Within rSCAN, B3N2P in I-4m2 is found to have a CBM effective mass of 0.44 mₑ. Within HSEsol, tetragonal AgInSn2 in P4/mmm is found to have a calculated energy gap of 0.00 eV. Within DFT (PBEsol), orthorhombic MgCdZn2O4 in Amm2 is found to have a CBM effective mass of 0.17 mₑ. FeCoB2 in Imm2 was studied in r2SCAN meta-GGA, where its mean atomic volume equals 8.3 Å³/atom. Within LDA (VWN), CsLi2Sb in R-3m is found to have a calculated minimum vertical band gap of 0.488 eV. trigonal HfV4Se10 in P-3m1 was studied in DFT (PBEsol), where its net magnetization equals 0.28 Bohr magnetons per atom. rhombohedral BiSbAs2 in R3m (ε = +1% along [1-100], all other strain components zero) was studied in DFT-LDA (remark: doubtful), where its mean magnitude of the group velocity on the Fermi surface equals 5.281 10⁵ m/s. Within HSE06+D3(BJ), Zr2SSeTe2 in P3m1 (at 1.5 GPa) is found to have a calculated energy gap of 0.00 eV. monoclinic Na2CuAg3Cl6 in C2 was studied in DFT (PBEsol), where its a-axis length equals 12.57 Å, its b-axis lattice constant equals 6.023 Å, its cell length c equals 8.144 Å, its ρ_calc equals 3.574 g/cm3, its mean nearest-neighbor separation equals 2.453 Å and its ∠(a, c) of the conventional cell equals 103.3 °. Within HSE06 hybrid DFT, CaFe2O4-type strontium indate (remark: without LO-TO splitting) is found to have an ω_max(Γ) of 613 cm⁻¹. Within DFT (PBEsol), In3P2As in Imm2 is found to have an E_form of -0.20 eV per atom. monoclinic HfZr3Ge4 in Cm was studied in PET-OMAD-S (machine-learned potential), where its bulk modulus B_0 equals 124 GPa.